DFT results

1. the reaction SiClN(CH3)2* → N(CH3)2* + SiCl* on Sc/Si-terminated ScSi(010) (axes c < a < b): harmonic transition-state theory on RPBE//rev-vdW-DF2 (remark: further bonds break past the saddle) log10 kf(200 °C) in s⁻¹ 7.5, log10 kf(300 °C) in s⁻¹ 8.5, log10 kf(400 °C) in s⁻¹ 9.2
2. C–H bond scission in C5H6* to give C5H5* and H* on Ir(100): harmonic transition-state theory on rev-vdW-DF2 (remark: this method missed its lab check on barriers) log10 kf(200 °C) in s⁻¹ 11.2, log10 kf(300 °C) in s⁻¹ 11.6, log10 kf(400 °C) in s⁻¹ 11.9, log10 of the reverse rate coefficient in s⁻¹ per surface site at 300 °C, for unit coverages of the reacting species 3.6, log10 γ at 300 °C, γ = reaction probability per gas-surface collision 0.0
3. dissociation of adsorbed CH3CH2I into CH2CH2I* and H* on Ru(0001) bearing 2.9 trimethylenemethane per nm², 1.02 nm² cell, tmm: trimethylenemethane: harmonic transition-state theory on optB88-vdW//rev-vdW-DF2 (remark: the same calculation in rev-vdW-DF2 missed its lab check on clean surfaces' barriers; further bonds break past the saddle) log10 kf(200 °C) in s⁻¹ 1.2, log10 kf(300 °C) in s⁻¹ 3.0, log10 kf(400 °C) in s⁻¹ 4.3, log10 of the reactive sticking coefficient at 300 °C, neglecting site blocking by the layer -9.5
4. surface reaction HCOOH_ads → CHOH_ads + O_ads on single-crystal Pt(111): harmonic transition-state theory on RPBE//rev-vdW-DF2 log10 kf(200 °C) in s⁻¹ -7.0, log10 kf(300 °C) in s⁻¹ -3.7, log10 kf(400 °C) in s⁻¹ -1.4, log10 of the reverse rate coefficient in s⁻¹ per surface site at 300 °C, for unit coverages of the reacting species 6.7, log10 γ at 300 °C, γ = reaction probability per gas-surface collision -20.7
5. dissociation of adsorbed SiHI into adsorbed SiH and I on the Si/Ti-terminated Ti5Si3(0001) surface: harmonic transition-state theory on RPBE//rev-vdW-DF2 (remark: the program warned about an electronic state; the barrier may be far too high, as the top wasn't joined to the reactant; no saddle, as the path falls straight to the products) log10 kf(200 °C) in s⁻¹ 4.5, log10 kf(300 °C) in s⁻¹ 5.9, log10 kf(400 °C) in s⁻¹ 6.9, log10 of the reverse rate coefficient in s⁻¹ per surface site at 300 °C, for unit coverages of the reacting species -1.9
6. the reaction H2O* → OH* + H* on Mo(110) precovered with 1.1 PhMe per nm², 1.75 nm² cell: harmonic transition-state theory on optB88-vdW//rev-vdW-DF2 (remark: the same calculation in rev-vdW-DF2 missed its lab check on clean surfaces' barriers) log10 kf(200 °C) in s⁻¹ 9.5, log10 kf(300 °C) in s⁻¹ 10.0, log10 kf(400 °C) in s⁻¹ 10.3, log10 of the reverse rate coefficient in s⁻¹ per surface site at 300 °C, for unit coverages of the reacting species -2.4
7. Ta(CH3)3Cl2(ads) → Ta(CH3)2Cl2(ads) + CH3(ads) on TaSi2(10-12) (Si termination, Si precoverage 11.8 nm⁻²), slab area 1.53 × 10⁻¹⁴ cm² per cell: harmonic transition-state theory on rev-vdW-DF2 (remark: this method missed its lab check on clean surfaces' barriers; the surface itself rearranges; no saddle, as the path falls straight to the products; may be too fast, as any rise to the separated fragments isn't counted; further bonds break past the saddle) log10 kf(200 °C) in s⁻¹ 10.3, log10 kf(300 °C) in s⁻¹ 10.4, log10 kf(400 °C) in s⁻¹ 10.4, log10 γ at 300 °C, γ = reaction probability per gas-surface collision -1.4
8. Si2Cl6* → 2 SiCl3* on Si-terminated tetragonal MoSi2(112) with 12.1 F/nm² preadsorbed, slab area 1.24 × 10⁻¹⁴ cm² per cell: harmonic transition-state theory on r2SCAN+rVV10//rev-vdW-DF2 (remark: the same calculation in rev-vdW-DF2 missed its lab check on clean surfaces' barriers; the surface itself rearranges; may include a further rebuilding of the surface; only an estimate, as no saddle converged; may be too fast, as any rise to the separated fragments isn't counted) log10 kf(200 °C) in s⁻¹ -18.4, log10 kf(300 °C) in s⁻¹ -12.7, log10 kf(400 °C) in s⁻¹ -8.8, log10 of the reactive sticking coefficient at 300 °C, neglecting site blocking by the layer -24.1
9. surface reaction CoH(PF3)4_ads → Co(PF3)4_ads + H_ads on single-crystal Co(0001): harmonic transition-state theory on optB88-vdW//rev-vdW-DF2 (remark: the same calculation in rev-vdW-DF2 missed its lab check on barriers; it probably has a faster way to split) log10 kf(200 °C) in s⁻¹ 10.7, log10 kf(300 °C) in s⁻¹ 11.1, log10 kf(400 °C) in s⁻¹ 11.4, log10 of the reverse rate coefficient in s⁻¹ per surface site at 300 °C, for unit coverages of the reacting species 7.0, log10 γ at 300 °C, γ = reaction probability per gas-surface collision -0.3
10. CH3CH2I* → C2H5* + I* on acac-precovered Rh(111) (1.9 acac/nm²), 1.57 nm² cell, acac: acetylacetonate: harmonic transition-state theory on RPBE//rev-vdW-DF2 (remark: the reactant is unbound in this method, so this means little) log10 kf(200 °C) in s⁻¹ 6.4, log10 kf(300 °C) in s⁻¹ 7.5, log10 kf(400 °C) in s⁻¹ 8.4
11. the reaction NH3* + Cl* → NH2* + HCl* on Al/Ru-terminated RuAl(110): harmonic transition-state theory on optB88-vdW//rev-vdW-DF2 (remark: the same calculation in rev-vdW-DF2 missed its lab check on barriers) log10 of the forward reaction rate per site in s⁻¹ at unit coverages and 200 °C -2.9, log10 of the forward reaction rate per site in s⁻¹ at unit coverages and 300 °C -0.2, log10 of the forward reaction rate per site in s⁻¹ at unit coverages and 400 °C 1.7, log10 of the reverse rate coefficient in s⁻¹ per surface site at 300 °C, for unit coverages of the reacting species 11.5
12. reaction Al(EtCp)I* → Al(EtCp)* + I* on Al-terminated Ni2Al3(10-11): harmonic transition-state theory on RPBE//rev-vdW-DF2 log10 kf(200 °C) in s⁻¹ 11.3, log10 kf(300 °C) in s⁻¹ 11.4, log10 kf(400 °C) in s⁻¹ 11.6, log10 of the reverse rate coefficient in s⁻¹ per surface site at 300 °C, for unit coverages of the reacting species 3.7
13. decomposition of surface-bound Ni(NO) to Ni* and NO* on Al-terminated NiAl (100): harmonic transition-state theory on rev-vdW-DF2 (remark: this method missed its lab check on barriers) log10 kf(200 °C) in s⁻¹ 3.2, log10 kf(300 °C) in s⁻¹ 4.9, log10 kf(400 °C) in s⁻¹ 6.0, log10 of the reverse rate coefficient in s⁻¹ per surface site at 300 °C, for unit coverages of the reacting species -5.6
14. the reaction MoOCl4* → MoCl4* + O* on Si-terminated Mo3Si(110) precovered with 17.7 Mo per nm², 1.35 nm² cell: harmonic transition-state theory on RPBE//rev-vdW-DF2 (remark: an adsorbed state may be short-lived; it may split as it lands; the saddle has no imaginary mode on a rigid slab; may be too fast, as any rise to the separated fragments isn't counted; a reactant or product has no intact minimum) log10 kf(200 °C) in s⁻¹ 11.2, log10 kf(300 °C) in s⁻¹ 11.5, log10 kf(400 °C) in s⁻¹ 11.6
15. the reaction Ni(dmap)2* → Ni(CH3N(CH3)CH2C(CH3)O)(dmap)* + H* on Ni/Si-terminated NiSi(111) precovered with 2.6 H per nm², 1.54 nm² cell, dmap: 1-dimethylamino-2-propoxide: harmonic transition-state theory on RPBE//rev-vdW-DF2 (remark: the layer rearranges into a higher form than its reference, and a lower one may exist; may be too fast, as any rise to the separated fragments isn't counted) log10 kf(200 °C) in s⁻¹ -6.6, log10 kf(300 °C) in s⁻¹ -3.2, log10 kf(400 °C) in s⁻¹ -0.8, log10 of the reactive sticking coefficient at 300 °C, neglecting site blocking by the layer -5.0
16. SiH3CH3* → SiH2CH3* + H* elementary reaction on Si-terminated CoSi2 ((111) facet) with 3.4 ethylcyclopentadienyl groups per nm² preadsorbed, slab area 1.49 × 10⁻¹⁴ cm² per cell: harmonic transition-state theory on RPBE//rev-vdW-DF2 (remark: the layer has a lower arrangement that the search missed; the barrier may be too high, as the path starts above the reactants' lowest state; the reactant is unbound in this method, so this means little) log10 kf(200 °C) in s⁻¹ -10.0, log10 kf(300 °C) in s⁻¹ -6.3, log10 kf(400 °C) in s⁻¹ -3.8
17. dissociation of adsorbed CH2C(CH2)NH into adsorbed CH2C(CH2)N and H on the Hf/N-terminated HfN(100) surface: harmonic transition-state theory on r2SCAN+rVV10//rev-vdW-DF2 (remark: the same calculation in rev-vdW-DF2 missed its lab check on barriers) log10 kf(200 °C) in s⁻¹ -1.3, log10 kf(300 °C) in s⁻¹ 1.2, log10 kf(400 °C) in s⁻¹ 3.0, log10 of the reverse rate coefficient in s⁻¹ per surface site at 300 °C, for unit coverages of the reacting species -0.6
18. the reaction Si2Cl6* → SiCl2SiCl3* + Cl* on Co/Si-terminated CoSi(100) precovered with 1.9 (EtCp) per nm², 1.56 nm² cell: harmonic transition-state theory on optB88-vdW//rev-vdW-DF2 (remark: the same calculation in rev-vdW-DF2 missed its lab check on clean surfaces' barriers; may be too fast, as any rise to the separated fragments isn't counted) log10 kf(200 °C) in s⁻¹ 12.3, log10 kf(300 °C) in s⁻¹ 12.4, log10 kf(400 °C) in s⁻¹ 12.4, log10 of the reactive sticking coefficient at 300 °C, neglecting site blocking by the layer 0.0
19. step SiH3CH3* → SiH2CH3* + H* on Cl-precovered CsCl-type RuSi(110) (Ru/Si termination, 7.2 Cl nm⁻²), slab area 0.97 × 10⁻¹⁴ cm² per cell: harmonic transition-state theory on r2SCAN+rVV10//rev-vdW-DF2 (remark: the same calculation in rev-vdW-DF2 missed its lab check on clean surfaces' barriers; the layer rearranges into a higher form than its reference, and a lower one may exist; the surface itself rearranges) log10 kf(200 °C) in s⁻¹ 6.6, log10 kf(300 °C) in s⁻¹ 7.7, log10 kf(400 °C) in s⁻¹ 8.5
20. the reaction cyclo[CH2CH2CH2CHCH]* → cyclo[CH2CH2CHCHCH]* + H* on Al-terminated D023-ZrAl3(110): harmonic transition-state theory on optB88-vdW//rev-vdW-DF2 (remark: the same calculation in rev-vdW-DF2 missed its lab check on barriers) log10 kf(200 °C) in s⁻¹ 2.2, log10 kf(300 °C) in s⁻¹ 4.1, log10 kf(400 °C) in s⁻¹ 5.4, log10 of the reverse rate coefficient in s⁻¹ per surface site at 300 °C, for unit coverages of the reacting species 4.0, log10 γ at 300 °C, γ = reaction probability per gas-surface collision -4.5
21. reaction Al(C2H5)3* → Al(C2H5)2* + C2H5* on the Al/Rh termination of RhAl(110) precovered by C2H5 at 4.0 per nm², slab area 1.01 × 10⁻¹⁴ cm² per cell: harmonic transition-state theory on r2SCAN+rVV10//rev-vdW-DF2 (remark: the same calculation in rev-vdW-DF2 missed its lab check on clean surfaces' barriers; it may split as it lands; the barrier may be too high, as the path starts above the reactants' lowest state; the layer rearranges into a higher form than its reference, and a lower one may exist; the saddle is mainly another motion than the bond's breaking; may be too fast, as any rise to the separated fragments isn't counted) log10 kf(200 °C) in s⁻¹ 5.5, log10 kf(300 °C) in s⁻¹ 6.7, log10 kf(400 °C) in s⁻¹ 7.5
22. the reaction O2* → 2 O* on Al/Cu-terminated θ-CuAl2(101): harmonic transition-state theory on r2SCAN+rVV10//rev-vdW-DF2 (remark: the same calculation in rev-vdW-DF2 missed its lab check on barriers; it probably has a faster way to split) log10 kf(200 °C) in s⁻¹ 11.9, log10 kf(300 °C) in s⁻¹ 12.1, log10 kf(400 °C) in s⁻¹ 12.3, log10 of the reverse rate coefficient in s⁻¹ per surface site at 300 °C, for unit coverages of the reacting species -34.8, log10 γ at 300 °C, γ = reaction probability per gas-surface collision 0.0
23. AlCl3* → AlCl2* + Cl* on Al3Ti(110), Al-terminated, 3.6 N(CH3)2 nm⁻² precoverage, slab area 1.4 × 10⁻¹⁴ cm² per cell: harmonic transition-state theory on RPBE//rev-vdW-DF2 (remark: the barrier may be too high, as the path starts above the reactants' lowest state; may be too fast, as any rise to the separated fragments isn't counted) log10 kf(200 °C) in s⁻¹ -0.2, log10 kf(300 °C) in s⁻¹ 2.1, log10 kf(400 °C) in s⁻¹ 3.8, log10 of the reactive sticking coefficient at 300 °C, neglecting site blocking by the layer -15.4
24. surface reaction SiF4_ads → SiF3_ads + F_ads on C54-type TiSi2(131) terminated by both Si and Ti atoms (axis convention a < b < c): harmonic transition-state theory on RPBE//rev-vdW-DF2 (remark: DFT didn't follow the whole path) log10 kf(200 °C) in s⁻¹ 8.0, log10 kf(300 °C) in s⁻¹ 8.8, log10 kf(400 °C) in s⁻¹ 9.3, log10 of the reverse rate coefficient in s⁻¹ per surface site at 300 °C, for unit coverages of the reacting species -1.4, log10 γ at 300 °C, γ = reaction probability per gas-surface collision -6.5